[r2SCAN+rVV10] clean ruthenium (0001) surface, inhibitor layer of butylamine (bound by BuNH2 → C4H10N* + ½ H2), 1.57 nm² supercell, coverage of 0.6 molecules/nm²: mean d(C-Ru) of the bonds to the surface = 2.30 Å, mean d(N-Ru) of the bonds to the surface = 2.19 Å, mean Bader charge of the largest adsorbed fragment of a molecule = -0.15 e, change in the surface-normal dipole moment per cell compared with the uninhibited surface, positive if its positive end is on the vacuum side = 0.78 e Å